[rev-vdW-DF2] Ru(CH₂C(CH)CH₂)(C₆H₆)/Ru(0001): d_min(Ru_ads-Ru_surf) = 2.61 Å, d_min(C–Ru), adsorbate C to surface Ru = 2.07 Å, longest Ru–C bond in the adsorbed species = 2.29 Å, length of the longest C-C bond within the adsorbed species = 1.48 Å, d_C–H of the adsorbed species = 1.14 Å